Formula, Functional, Remark, Result
gas-phase reaction MoO2(OH)2 → MoO2(OH) + OH, a collision-limit estimate on r2SCAN-D4//PBE0-D3(BJ), not checked against measurements, upper bound on log10(k∞/s⁻¹) at 200 °C -31.8; upper bound on log10(k∞/s⁻¹) at 300 °C -23.0; upper bound on log10(k∞/s⁻¹) at 400 °C -16.9
surface reaction CH₃C(O)CHC(O)CH₂O_ads → CH₃C(O)CHC(O)CHO_ads + H_ads on single-crystal Cu(111), harmonic transition-state theory on r2SCAN+rVV10//rev-vdW-DF2, the same calculation in rev-vdW-DF2 missed its lab check on barriers, "200 °C forward rate constant, log10(k/s⁻¹) 5.2; 300 °C forward rate constant, log10(k/s⁻¹) 6.6; 400 °C forward rate constant, log10(k/s⁻¹) 7.6; 300 °C reverse rate constant per site at unit coverages, log10(k/s⁻¹) 7.9"